Relaxed structures from a DFT study of interstitial H near the interface of Al2O3 on Ge(001)

They can include metastable forms and reference structures, such as a clean host or a free molecule. Learned potentials proposed many of the starting structures, and made any amorphous part.

A periodic cell (Al52Ge96H5O90, net moment 1 μB), relaxed in r2SCAN:
243
Lattice="11.3521 0 0 0 11.3521 0 0.9681 0.4424 29.8057" pbc="T T T"
O 8.518 8.745 0.08
Ge 5.013 10.583 0.405
Ge 2.052 1.957 0.515
Ge 4.393 4.231 0.487
Ge 7.468 1.427 0.677
Ge 10.582 4.888 0.718
Ge 1.067 6.543 0.813
Ge 7.454 7.445 0.839
Ge 9.873 9.708 0.879
Ge 3.347 0.323 1.881
Ge 5.968 2.936 1.913
Ge 0.281 3.039 1.898
Ge 3.068 5.741 1.952
Ge 5.817 8.808 1.961
Ge 8.842 5.856 2.099
Ge 0.231 8.472 2.073
Ge 8.759 0.068 2.177
Ge 1.743 10.129 3.205
Ge 4.453 7.265 3.317
Ge 10.266 1.563 3.367
Ge 7.328 4.415 3.359
Ge 4.622 1.601 3.493
Ge 1.743 4.307 3.451
Ge 7.318 10.008 3.528
Ge 10.177 7.234 3.619
Ge 3.068 8.69 4.746
Ge 0.344 0.144 4.75
Ge 8.786 2.981 4.767
Ge 5.919 5.863 4.76
Ge 5.967 0.136 4.899
Ge 3.144 2.951 4.893
Ge 0.303 5.749 4.862
Ge 8.756 8.656 4.96
Ge 4.544 4.439 6.235
Ge 10.199 4.363 6.239
Ge 1.685 7.253 6.222
Ge 4.498 10.059 6.226
Ge 10.238 10.122 6.231
Ge 1.707 1.523 6.26
Ge 7.401 1.574 6.257
Ge 7.325 7.207 6.281
Ge 5.957 3 7.647
Ge 3.117 5.844 7.646
Ge 8.783 5.788 7.649
Ge 0.26 8.66 7.644
Ge 8.821 0.166 7.673
Ge 0.264 2.955 7.651
Ge 5.916 8.657 7.656
Ge 3.11 11.461 7.665
Ge 4.522 1.557 9.056
Ge 10.219 1.572 9.106
Ge 1.692 4.396 9.053
Ge 7.386 4.386 9.074
Ge 4.519 7.249 9.079
Ge 10.188 7.23 9.064
Ge 1.683 10.061 9.067
Ge 7.357 10.082 9.057
Ge 5.962 5.824 10.447
Ge 5.951 0.163 10.485
Ge 3.077 2.943 10.485
Ge 8.78 2.978 10.509
Ge 11.633 5.82 10.478
Ge 3.088 8.651 10.48
Ge 8.763 8.651 10.479
Ge 11.656 11.502 10.479
Ge 4.539 4.395 11.812
Ge 10.191 10.113 11.835
Ge 7.358 1.573 11.935
Ge 10.251 4.364 11.898
Ge 7.328 7.229 11.913
Ge 1.684 7.258 11.919
Ge 4.475 10.1 11.869
Ge 1.672 1.538 11.982
Ge 3.138 5.769 13.238
Ge 8.891 0.211 13.3
Ge 5.918 3.04 13.308
Ge 8.813 5.788 13.269
Ge 5.845 8.663 13.283
Ge 11.644 8.787 13.28
Ge 11.495 2.853 13.424
Ge 3.082 11.427 13.403
Ge 7.322 10.145 14.542
Ge 1.766 4.301 14.625
Ge 10.238 7.297 14.596
Ge 4.597 1.514 14.726
Ge 7.515 4.295 14.746
Ge 4.465 7.187 14.732
Ge 1.458 10.265 14.924
Ge 10.233 1.38 15.048
Ge 11.747 5.883 15.833
Ge 8.568 8.571 15.871
Ge 6.405 0.5 15.968
Ge 6.32 6.061 15.96
Ge 3.122 2.877 16.14
Ge 2.729 8.376 16.095
Ge 8.002 2.399 16.398
O 7.515 7.297 16.62
O 1.431 7.087 16.85
H 10.988 5.211 16.992
O 1.787 2.108 17.184
H 5.877 11.417 17.322
O 6.508 3.143 17.376
O 9.099 9.53 17.399
H 10.008 9.913 17.418
Ge 1.8 11.336 17.381
O 3.607 9.004 17.462
O 3.739 3.682 17.592
O 5.88 5.858 17.711
O 8.767 2.246 18.098
O 11.638 10.701 18.114
O 6.533 9.136 18.228
Al 5.319 4.24 18.386
Al 1.824 3.229 18.611
Al 1.003 6.718 18.607
Al 6.603 7.317 18.571
Al 4.805 9.164 18.683
O 1.759 5.101 18.81
Al 7.1 2.401 18.99
O 11.419 3.081 19.083
Al 8.291 9.325 19.082
O 5.805 1.285 19.216
O 10.751 6.162 19.35
O 8.148 7.526 19.398
O 1.306 8.217 19.367
Al 9.889 2.204 19.582
O 5.087 7.679 19.593
Al 11.715 9.656 19.553
O 6.655 3.946 19.739
O 4.426 4.793 19.829
O 10.033 9.102 19.854
O 4.468 10.392 19.918
Al 11.177 4.566 20.126
O 7.705 10.646 20.087
O 2.538 3.035 20.236
Al 6.024 11.315 20.236
Al 2.771 4.94 20.348
O 8.116 1.869 20.391
Al 9.786 7.369 20.352
O 10.275 0.672 20.591
O 9.758 3.728 20.76
O 1.375 10.671 20.756
Al 5.656 4.418 21.143
O 3.014 6.558 21.143
Al 3.13 10.473 21.115
O 1.093 4.984 21.294
Al 4.567 7.495 21.295
Al 8.546 11.657 21.396
Al 11.631 0.447 21.694
Al 8.398 3.094 21.658
O 5.687 6.117 21.712
O 11.167 7.37 21.729
O 8.786 6.941 21.837
Al 2.753 2.405 21.881
Al 1.423 6.637 21.926
O 3.474 0.657 22.023
O 3.543 8.991 22.019
O 6.276 11.528 22.01
O 4.587 3.298 22.074
O 6.268 8.503 22.124
O 0.989 1.904 22.333
Al 7.09 6.964 22.315
O 7.257 4.196 22.371
O 8.819 1.65 22.622
O 8.511 10.322 22.707
Al 4.923 0.6 23.087
Al 10.052 7.093 23.078
Al 6.773 9.854 23.143
O 11.277 10.89 23.185
O 2.596 3.253 23.51
O 1.699 6.744 23.599
Al 4.316 3.459 23.827
Al 3.859 9.06 23.781
O 5.122 10.37 23.882
O 7.411 6.431 23.98
Al 9.769 10.241 24.011
Al 0.92 2.693 24.072
Al 7.12 4.576 24.129
O 10.392 5.772 24.245
O 10.011 8.444 24.197
O 4.842 1.827 24.336
Al 8.875 1.826 24.335
O 4.452 7.585 24.384
O 10.305 2.888 24.456
O 5.317 4.769 24.546
O 7.38 2.757 24.605
Al 1.055 10.91 24.59
Al 12.142 5.922 24.734
O 2.594 10.012 24.652
O 7.147 9.107 24.86
O 9.028 11.554 25.032
O 1.332 1.231 25.072
O 0.896 4.238 25.193
Al 9.941 4.398 25.413
Al 7.658 7.457 25.4
Al 4.911 6.338 25.452
O 11.214 10.061 25.602
O 8.164 4.711 25.703
Al 10.73 8.245 25.964
Al 5.182 1.464 26.081
O 12.025 6.967 26.158
O 6.584 11.723 26.21
Al 6.432 9.964 26.299
Al 7.31 3.24 26.363
O 9.061 7.627 26.434
Al 3.251 10.136 26.381
O 3.732 0.566 26.474
O 6.347 6.877 26.485
O 2.776 3.087 26.669
O 3.775 5.872 26.724
Al 2.137 1.432 26.793
O 5.661 2.975 26.846
Al 8.397 11.667 26.773
O 8.523 2.141 26.93
Al 0.925 3.832 26.971
O 2.765 8.495 26.968
O 4.885 9.584 26.966
O 10.465 4.054 27.064
O 1.698 10.957 27.236
Al 2.151 6.822 27.282
O 7.924 9.946 27.349
O 11.944 2.161 27.504
Al 11.269 10.565 27.46
Al 3.479 4.34 27.622
O 9.989 11.736 27.609
O 10.727 8.896 27.677
Al 10.151 2.273 27.786
O 1.788 5.078 27.881
Al 8.996 8.653 27.975
Al 6.401 6.813 28.293
Al 3.888 8.6 28.444
O 6.233 5.175 28.872
O 8.007 7.438 28.91
H 5.538 10.545 28.855
O 2.62 1.349 28.975
O 2.554 7.32 28.979
Al 2.141 11.027 29.008
H 10.964 5.074 29.149
O 5.258 7.783 29.083
O 11.778 10.79 29.319
O 9.61 2.61 29.443
O 3.958 3.763 29.369
O 3.308 9.911 29.461
O 7.316 0.755 29.639

A periodic cell (Al52Ge96H5O90, charge -1), relaxed in r2SCAN:
243
Lattice="11.3521 0 0 0 11.3521 0 0.9681 0.4424 29.8057" pbc="T T T"
O 8.506 8.752 0.079
Ge 5.017 10.582 0.421
Ge 2.049 1.954 0.517
Ge 4.387 4.23 0.481
Ge 7.467 1.428 0.69
Ge 10.585 4.891 0.732
Ge 1.066 6.548 0.815
Ge 7.45 7.45 0.844
Ge 9.864 9.712 0.881
Ge 3.352 0.33 1.888
Ge 5.971 2.946 1.914
Ge 0.29 3.043 1.907
Ge 3.074 5.753 1.948
Ge 5.827 8.816 1.98
Ge 8.847 5.866 2.106
Ge 0.236 8.483 2.069
Ge 8.767 0.077 2.187
Ge 1.754 10.135 3.209
Ge 4.462 7.27 3.327
Ge 10.279 1.571 3.378
Ge 7.336 4.423 3.364
Ge 4.634 1.611 3.496
Ge 1.758 4.319 3.453
Ge 7.334 10.018 3.541
Ge 10.19 7.246 3.623
Ge 0.364 0.153 4.757
Ge 8.802 2.995 4.776
Ge 5.936 5.874 4.769
Ge 3.083 8.703 4.756
Ge 5.984 0.152 4.906
Ge 3.164 2.969 4.895
Ge 0.321 5.764 4.865
Ge 8.778 8.672 4.968
Ge 10.22 4.381 6.245
Ge 4.564 4.453 6.245
Ge 1.702 7.266 6.232
Ge 4.521 10.074 6.235
Ge 10.262 10.135 6.242
Ge 1.735 1.536 6.259
Ge 7.421 1.589 6.268
Ge 7.348 7.224 6.285
Ge 0.29 2.964 7.645
Ge 3.143 0.135 7.673
Ge 8.85 0.182 7.678
Ge 5.982 3.021 7.658
Ge 8.811 5.816 7.656
Ge 3.142 5.863 7.655
Ge 0.284 8.677 7.657
Ge 5.949 8.679 7.663
Ge 1.719 4.398 9.047
Ge 4.562 1.575 9.08
Ge 10.249 1.592 9.108
Ge 7.412 4.417 9.077
Ge 4.552 7.275 9.082
Ge 10.212 7.254 9.086
Ge 1.715 10.089 9.066
Ge 7.399 10.098 9.071
Ge 6.01 0.187 10.503
Ge 11.685 0.17 10.482
Ge 3.109 2.966 10.499
Ge 8.816 3.013 10.499
Ge 11.656 5.81 10.465
Ge 5.997 5.858 10.454
Ge 3.132 8.694 10.472
Ge 8.792 8.676 10.516
Ge 4.583 4.424 11.818
Ge 7.421 1.62 11.947
Ge 10.265 4.388 11.913
Ge 7.358 7.244 11.95
Ge 1.726 7.257 11.854
Ge 4.54 10.122 11.877
Ge 10.243 10.141 11.866
Ge 1.698 1.554 11.991
Ge 3.18 5.825 13.216
Ge 11.683 8.718 13.227
Ge 8.93 0.247 13.33
Ge 5.961 3.08 13.31
Ge 8.844 5.805 13.307
Ge 5.884 8.696 13.322
Ge 11.55 2.908 13.423
Ge 3.188 11.504 13.387
Ge 1.799 4.369 14.576
Ge 10.21 7.367 14.634
Ge 7.375 10.181 14.555
Ge 4.612 1.625 14.756
Ge 7.521 4.335 14.792
Ge 4.515 7.186 14.776
Ge 1.703 10.071 14.769
Ge 10.196 1.561 15.093
Ge 11.763 5.931 15.782
Ge 6.434 0.562 15.928
Ge 11.029 10.707 15.92
Ge 6.361 6.109 15.997
Ge 8.631 8.714 15.981
Ge 3.246 3.135 16.115
Ge 2.793 8.344 16.13
Ge 8.045 2.426 16.369
O 7.495 7.41 16.599
O 1.455 7.106 16.841
O 4.182 4.321 16.971
H 11.042 5.235 16.96
O 2.159 2.368 17.279
H 5.967 11.472 17.302
O 6.539 3.132 17.407
O 3.51 9.133 17.492
O 9.002 9.526 17.51
O 6.063 5.91 17.78
H 10.343 10.149 17.881
O 11.298 10.499 17.941
O 8.743 2.186 18.102
Al 5.405 4.322 18.284
O 6.442 9.19 18.292
Al 0.97 6.668 18.574
Al 6.592 7.398 18.588
Al 1.627 3.172 18.682
Al 4.724 9.18 18.698
O 1.732 5.044 18.768
Al 7.052 2.369 18.977
O 11.282 3.069 19.098
Al 8.26 9.347 19.096
O 5.751 1.268 19.233
O 10.702 6.15 19.349
O 1.28 8.162 19.354
O 8.099 7.565 19.469
Al 11.694 9.601 19.491
Al 9.785 2.175 19.603
O 5 7.671 19.573
O 4.394 4.685 19.724
O 6.685 3.923 19.782
O 10.03 9.103 19.927
O 4.41 10.39 19.949
O 7.661 10.632 20.134
O 2.458 3.003 20.241
Al 11.059 4.565 20.155
Al 5.979 11.288 20.236
Al 2.748 4.885 20.288
O 8.057 1.828 20.387
Al 9.745 7.375 20.366
O 10.217 0.66 20.599
O 1.321 10.668 20.667
O 9.662 3.72 20.789
Al 5.592 4.389 21.096
O 2.984 6.484 21.119
Al 3.064 10.456 21.102
O 1.034 4.945 21.26
Al 4.51 7.469 21.267
Al 8.497 11.643 21.41
Al 8.27 3.089 21.628
Al 11.584 0.411 21.667
O 5.636 6.092 21.662
O 11.138 7.324 21.743
Al 2.686 2.384 21.883
Al 1.39 6.576 21.908
O 8.747 6.912 21.858
O 3.393 0.629 22.042
O 3.462 8.958 22.009
O 6.206 11.497 22.023
O 4.5 3.307 22.051
O 6.208 8.472 22.135
O 0.926 1.872 22.33
Al 7.038 6.929 22.299
O 7.168 4.179 22.403
O 8.726 1.655 22.617
O 8.459 10.313 22.725
Al 4.852 0.568 23.09
Al 10.016 7.07 23.083
Al 6.715 9.838 23.134
O 11.241 10.855 23.166
O 2.535 3.225 23.514
O 1.685 6.676 23.582
Al 4.258 3.453 23.808
Al 3.803 9.03 23.767
O 5.059 10.342 23.89
O 7.341 6.414 23.982
Al 9.726 10.227 24.011
Al 0.859 2.669 24.066
Al 7.063 4.559 24.148
O 9.975 8.428 24.197
O 4.801 1.822 24.316
Al 8.821 1.819 24.322
O 10.353 5.759 24.26
O 4.399 7.568 24.391
O 10.257 2.87 24.458
O 7.334 2.743 24.638
O 5.258 4.751 24.552
O 2.545 9.988 24.646
Al 1.012 10.89 24.574
Al 12.108 5.898 24.731
O 7.104 9.099 24.86
O 8.998 11.554 25.033
O 1.284 1.21 25.064
O 0.848 4.215 25.194
Al 9.902 4.381 25.418
Al 7.616 7.448 25.393
Al 4.875 6.325 25.452
O 11.177 10.049 25.597
O 8.124 4.702 25.715
Al 10.696 8.23 25.958
Al 5.148 1.463 26.063
O 11.999 6.956 26.149
O 6.548 11.718 26.203
Al 6.397 9.96 26.296
O 3.698 0.557 26.448
Al 7.273 3.233 26.389
O 9.02 7.623 26.43
Al 3.22 10.123 26.368
O 6.312 6.869 26.486
O 2.744 3.073 26.66
O 3.748 5.859 26.729
Al 2.103 1.419 26.77
Al 8.365 11.665 26.773
O 5.614 2.969 26.853
O 8.476 2.133 26.972
Al 0.894 3.818 26.971
O 2.738 8.483 26.959
O 4.853 9.581 26.97
O 10.431 4.036 27.068
O 1.673 10.948 27.23
Al 2.127 6.809 27.278
O 7.891 9.945 27.348
O 11.918 2.145 27.5
Al 11.244 10.554 27.455
Al 3.457 4.32 27.615
O 9.963 11.725 27.602
O 10.698 8.884 27.67
Al 10.124 2.259 27.792
O 1.761 5.063 27.874
Al 8.966 8.653 27.971
Al 6.383 6.809 28.292
Al 3.866 8.595 28.434
O 6.235 5.168 28.868
O 7.986 7.444 28.916
H 5.531 10.536 28.878
O 2.603 1.346 28.981
O 2.534 7.312 28.972
Al 2.122 11.026 29.001
O 5.232 7.773 29.077
H 10.966 5.076 29.164
O 11.758 10.785 29.308
O 3.947 3.763 29.362
O 9.618 2.599 29.456
O 3.284 9.904 29.451
O 7.317 0.752 29.649

A periodic cell (Al52Ge96H5O90, charge -1), relaxed in r2SCAN:
243
Lattice="11.3521 0 0 0 11.3521 0 0.9681 0.4424 29.8057" pbc="T T T"
O 8.518 8.768 0.08
Ge 5.024 10.605 0.43
Ge 2.054 1.955 0.512
Ge 4.393 4.229 0.483
Ge 7.493 1.436 0.699
Ge 10.587 4.912 0.729
Ge 1.07 6.564 0.813
Ge 7.461 7.475 0.864
Ge 9.877 9.73 0.881
Ge 3.361 0.359 1.896
Ge 5.992 2.968 1.912
Ge 0.298 3.063 1.893
Ge 3.086 5.776 1.934
Ge 5.837 8.846 1.985
Ge 8.861 5.896 2.113
Ge 0.251 8.509 2.067
Ge 8.785 0.093 2.198
Ge 1.757 10.179 3.207
Ge 4.469 7.302 3.318
Ge 10.294 1.603 3.372
Ge 1.763 4.351 3.439
Ge 7.344 4.459 3.363
Ge 4.646 1.648 3.495
Ge 7.341 10.048 3.546
Ge 10.201 7.284 3.623
Ge 3.097 8.753 4.734
Ge 0.378 0.205 4.767
Ge 8.823 3.035 4.758
Ge 5.949 5.922 4.764
Ge 5.999 0.196 4.902
Ge 3.176 3.018 4.886
Ge 0.336 5.806 4.856
Ge 8.791 8.712 4.97
Ge 7.44 1.644 6.245
Ge 10.23 4.426 6.233
Ge 4.568 4.511 6.233
Ge 1.716 7.33 6.202
Ge 4.525 10.129 6.222
Ge 10.266 10.188 6.241
Ge 1.748 1.603 6.266
Ge 7.358 7.275 6.29
Ge 6.008 3.085 7.623
Ge 3.154 5.949 7.631
Ge 8.829 5.861 7.648
Ge 0.311 8.736 7.637
Ge 3.167 0.204 7.669
Ge 8.852 0.247 7.675
Ge 0.312 3.05 7.655
Ge 5.95 8.744 7.654
Ge 1.739 4.527 9.045
Ge 1.727 10.161 9.048
Ge 4.605 1.659 9.053
Ge 10.256 1.665 9.089
Ge 7.402 4.486 9.066
Ge 10.251 7.299 9.052
Ge 4.549 7.354 9.08
Ge 7.383 10.171 9.065
Ge 3.184 3.107 10.431
Ge 8.812 8.719 10.433
Ge 0.349 0.25 10.451
Ge 6.001 0.266 10.524
Ge 8.814 3.087 10.473
Ge 0.347 5.94 10.514
Ge 5.993 5.937 10.451
Ge 3.136 8.781 10.477
Ge 1.767 1.705 11.84
Ge 10.234 10.176 11.775
Ge 7.452 1.687 11.946
Ge 10.265 4.466 11.874
Ge 4.578 4.555 11.864
Ge 7.372 7.346 11.897
Ge 4.508 10.211 11.914
Ge 1.766 7.408 11.951
Ge 9.021 0.304 13.266
Ge 11.589 2.95 13.284
Ge 5.987 3.151 13.296
Ge 8.869 5.92 13.272
Ge 3.234 5.994 13.326
Ge 5.94 8.792 13.296
Ge 11.685 8.933 13.292
Ge 3.079 0.289 13.355
Ge 1.674 4.509 14.503
Ge 7.435 10.295 14.532
Ge 10.233 7.474 14.615
Ge 4.561 1.723 14.693
Ge 7.532 4.443 14.765
Ge 1.198 10.79 14.772
Ge 10.606 1.318 14.939
Ge 4.534 7.493 14.853
Ge 6.349 0.601 15.89
Ge 11.514 5.86 15.852
Ge 6.383 6.27 15.919
Ge 3.106 3.241 15.969
Ge 8.642 8.776 15.976
Ge 2.282 8.277 16.069
Ge 7.787 2.576 16.489
O 7.625 7.418 16.598
O 4.049 4.5 16.741
H 10.647 4.987 16.777
O 1.029 6.933 17.096
O 2.151 2.431 17.231
Ge 2.041 10.926 17.343
H 5.885 11.497 17.26
O 9.212 9.573 17.463
O 6.384 3.232 17.587
O 3.035 9.174 17.574
O 6.029 5.992 17.714
H 10.933 9.947 17.69
Al 5.178 4.471 18.043
O 6.099 9.14 17.965
O 8.653 2.276 18.078
O 11.815 10.025 18.141
Al 6.528 7.507 18.53
Al 4.492 9.091 18.613
Al 1.615 3.091 18.71
O 1.799 4.906 18.804
Al 0.879 6.421 18.763
Al 6.963 2.311 19.059
Al 8.595 9.318 19.093
O 5.725 1.134 19.198
O 11.279 2.927 19.156
O 10.593 5.937 19.419
O 8.074 7.619 19.387
Al 9.741 2.06 19.625
O 4.924 7.658 19.564
O 4.494 4.54 19.655
O 1.336 7.741 19.823
Al 11.83 9.262 19.777
O 4.331 10.306 19.901
O 10.122 8.92 19.977
O 7.668 10.442 20.058
Al 5.978 11.101 20.13
O 6.902 3.677 20.187
O 8.081 1.599 20.291
O 2.491 2.889 20.251
Al 11.007 4.384 20.273
Al 2.819 4.745 20.329
Al 9.663 7.199 20.403
O 10.214 0.518 20.608
O 9.623 3.529 20.845
O 1.346 10.493 20.8
Al 5.6 4.328 21.136
O 1.038 4.883 21.24
O 3.085 6.292 21.201
Al 3.105 10.389 21.168
Al 4.52 7.399 21.281
Al 8.42 11.539 21.405
Al 8.06 3.043 21.509
O 5.651 6.023 21.611
Al 11.567 11.668 21.688
Al 1.382 6.593 21.77
O 11.03 7.193 21.753
Al 2.676 2.298 21.91
O 8.666 6.809 21.864
O 6.201 11.361 21.93
O 3.471 8.868 22.024
O 3.419 0.574 22.054
O 4.45 3.312 22.054
O 6.177 8.363 22.167
O 0.919 1.786 22.321
Al 6.994 6.811 22.369
O 7.189 4.172 22.547
O 8.52 1.598 22.573
O 8.438 10.223 22.721
Al 4.905 0.509 23.06
Al 9.946 6.989 23.107
Al 6.705 9.734 23.142
O 11.214 10.785 23.187
O 2.524 3.133 23.531
O 1.607 6.69 23.483
Al 4.244 3.414 23.825
Al 3.799 8.965 23.783
O 5.066 10.287 23.87
Al 9.698 10.165 24.026
Al 0.832 2.609 24.064
O 7.324 6.375 24.056
Al 7.063 4.5 24.25
O 9.933 8.365 24.209
O 4.845 1.779 24.274
Al 8.776 1.777 24.257
O 10.322 5.7 24.275
O 10.236 2.803 24.422
O 4.397 7.51 24.412
O 5.24 4.703 24.595
O 2.547 9.946 24.638
Al 1.001 10.829 24.583
O 7.332 2.679 24.735
Al 12.103 5.869 24.666
O 7.104 9.062 24.882
O 8.991 11.527 25.014
O 1.264 1.153 25.061
O 0.832 4.178 25.16
Al 9.9 4.314 25.413
Al 7.626 7.424 25.438
Al 4.893 6.286 25.484
O 11.174 9.982 25.603
O 8.129 4.65 25.783
Al 5.17 1.434 26.04
Al 10.704 8.172 25.97
O 12.019 6.909 26.111
O 6.559 11.683 26.206
Al 6.411 9.932 26.322
O 3.709 0.531 26.408
Al 3.231 10.094 26.363
Al 7.283 3.18 26.474
O 6.317 6.854 26.522
O 9.032 7.589 26.467
O 2.754 3.047 26.62
Al 2.116 1.388 26.745
O 3.761 5.829 26.753
Al 8.384 11.642 26.772
O 5.6 2.93 26.877
Al 0.905 3.784 26.946
O 2.752 8.447 26.944
O 4.86 9.559 26.981
O 8.464 2.084 27.086
O 10.444 3.972 27.055
O 1.695 10.916 27.223
Al 2.135 6.77 27.265
O 7.914 9.923 27.357
O 11.95 2.113 27.499
Al 11.269 10.505 27.456
Al 3.468 4.277 27.605
O 9.999 11.686 27.57
O 10.73 8.833 27.688
Al 10.154 2.213 27.809
O 1.766 5.023 27.859
Al 8.991 8.637 27.995
Al 6.396 6.799 28.322
Al 3.866 8.567 28.432
O 6.263 5.151 28.878
O 7.992 7.446 28.944
H 5.525 10.561 28.89
O 2.639 1.33 28.978
O 2.526 7.293 28.96
Al 2.141 11.016 28.998
O 5.229 7.752 29.096
H 10.972 5.111 29.157
O 11.774 10.78 29.299
O 3.957 3.755 29.358
O 3.289 9.879 29.447
O 9.694 2.559 29.487
O 7.333 0.764 29.666
